Calculated properties

gaseous Sr(O2CH)⁻, anion of: (formato)strontium
functional: ωB97M-V//ωB97X-D3(BJ)
ground-state spin multiplicity: 1

gaseous MnCp⁻, anion of: (cyclopentadienyl)manganese
functional: ωB97M-V//ωB97X-D3(BJ)
ground-state spin multiplicity: 6

gaseous NbCl4
functional: ωB97M-V//PBE0-D3(BJ)
ground-state spin multiplicity: 2

gaseous TeF5⁺, cation of: tellurium pentafluoride
functional: ωB97M-V//ωB97X-D3(BJ)
ground-state spin multiplicity: 1

gaseous NbF2Cl2⁺, cation of: dichlorodifluoroniobium
functional: ωB97M-V//ωB97X-D3(BJ)
ground-state spin multiplicity: 1

gaseous NO
functional: ωB97M-V//PBE0-D3(BJ)
ground-state spin multiplicity: 2

gaseous NbBr⁺, cation of: niobium monobromide
functional: ωB97M-V//ωB97X-D3(BJ)
ground-state spin multiplicity: 4

gaseous W(CO)5(NCMe)⁻, in loosely held pieces, anion of: (acetonitrile)pentacarbonyltungsten
functional: ωB97M-V//ωB97X-D3(BJ)
ground-state spin multiplicity: 2

gaseous Ru(O)H2, name: dihydridooxoruthenium
functional: ωB97M-V//ωB97X-D3(BJ)
ground-state spin multiplicity: 3

gaseous Rh(Me-amd)3, Me-amd: N,N'-dimethylacetamidinato
functional: ωB97M-V//PBE0-D3(BJ)
ground-state spin multiplicity: 1

gaseous WCl⁺, cation of: tungsten monochloride
functional: ωB97M-V//ωB97X-D3(BJ)
ground-state spin multiplicity: 5

gaseous RuMeF2⁺, cation of: difluoro(methyl)ruthenium
functional: ωB97M-V//ωB97X-D3(BJ)
remark: a ground state's spin is unsure
ground-state spin multiplicity: 5

gaseous V(NH2)3⁻, anion of: triamidovanadium
functional: ωB97M-V//ωB97X-D3(BJ)
ground-state spin multiplicity: 4

gaseous Sb(vinyl), name: vinylantimony
functional: ωB97M-V//ωB97X-D3(BJ)
ground-state spin multiplicity: 3

gaseous CoCp(CO)(NH3)
functional: ωB97M-V//PBE0-D3(BJ)
remark: a ground state's spin is unsure
ground-state spin multiplicity: 3

gaseous Ru(CH2CHCHCH2)(CO)3
functional: ωB97M-V//PBE0-D3(BJ)
ground-state spin multiplicity: 1

gaseous MoEt⁻, anion of: ethylmolybdenum
functional: ωB97M-V//ωB97X-D3(BJ)
ground-state spin multiplicity: 5

gaseous VO(OH), name: hydroxooxovanadium
functional: ωB97M-V//ωB97X-D3(BJ)
ground-state spin multiplicity: 3

gaseous MoCp(NH2)2⁺, cation of: diamido(cyclopentadienyl)molybdenum
functional: ωB97M-V//ωB97X-D3(BJ)
remark: a ground state's spin is unsure
ground-state spin multiplicity: 3

gaseous WH2F2, name: difluorodihydridotungsten
functional: ωB97M-V//ωB97X-D3(BJ)
remark: a ground state's spin is unsure
ground-state spin multiplicity: 3

gaseous Pd(Me-amd)2, Me-amd: N,N'-dimethylacetamidinato
functional: ωB97M-V//PBE0-D3(BJ)
ground-state spin multiplicity: 1

gaseous SeMe⁺, cation of: methylselenium
functional: ωB97M-V//ωB97X-D3(BJ)
ground-state spin multiplicity: 3

gaseous ReI3⁻, anion of: rhenium triiodide
functional: ωB97M-V//ωB97X-D3(BJ)
ground-state spin multiplicity: 6

gaseous Me-amd⁺, rearranged, cation of: the neutral radical of the N,N'-dimethylacetamidinato ligand
functional: ωB97M-V//ωB97X-D3(BJ)
ground-state spin multiplicity: 1

gaseous MoFCl2⁺, cation of: dichlorofluoromolybdenum
functional: ωB97M-V//ωB97X-D3(BJ)
ground-state spin multiplicity: 3

gaseous PtBr(CO)2⁺, cation of: bromodicarbonylplatinum
functional: ωB97M-V//ωB97X-D3(BJ)
ground-state spin multiplicity: 1

gaseous IrI4
functional: ωB97M-V//PBE0-D3(BJ)
ground-state spin multiplicity: 2

gaseous MoClBr2⁻, anion of: dibromochloromolybdenum
functional: ωB97M-V//ωB97X-D3(BJ)
ground-state spin multiplicity: 5

gaseous In(OAc)
functional: ωB97M-V//PBE0-D3(BJ)
ground-state spin multiplicity: 1

gaseous CrOBr2⁻, anion of: dibromooxochromium
functional: ωB97M-V//ωB97X-D3(BJ)
ground-state spin multiplicity: 4

gaseous BMe2(AsH3)⁻, rearranged, anion of: (arsine)dimethylboron
functional: ωB97M-V//ωB97X-D3(BJ)
ground-state spin multiplicity: 1

gaseous VFCl3
functional: ωB97M-V//PBE0-D3(BJ)
ground-state spin multiplicity: 2